Simulation summary

According to PBEsol, the band of the Hf-O stretch of O bonded to Hf and Mg (mixed with the Mg-O stretch of O bonded to Hf and Mg; one mode per cell) at the reacting site after the step Mg-O-H* + HfCl4 → Mg-O-HfCl3* + HCl (earlier: MgCp2 binds at O-H and loses Cp as CpH, then H2O replaces the grafted group's Cp with OH, releasing CpH) on low-cristobalite SiO2(101) (single-silanol coverage: 4.9 nm⁻²) (1.6 nm² surface cell) (remark: such values missed their lab check in r2SCAN+rVV10; the product may have lower forms) has a harmonic vibrational wavenumber ν̃ of 916 1/cm.